[HSE] Fe2CrCl8 (#8): theoretical bandgap energy = 1.3 eV